Computed values

* water-solvated [Hf(HO2)(OH)3(H2O)2] complex, distorted pentagonal bipyramidal, singlet, ligand bound by 1 O and 1 OH, protonated at coordinated O; ligand, in any protonation state: peroxide: ωB97M-V/SMD//B3LYP-D4 with no outer waters Wiberg bond order from Hf to the ligand's O 0.57, Wiberg bond order from Hf to the ligand's OH 0.28, lowest Wiberg bond order from Hf to hydroxide 0.70, highest Wiberg bond order from Hf to hydroxide 0.78, lowest Wiberg bond order from Hf to water 0.28, highest Wiberg bond order from Hf to water 0.30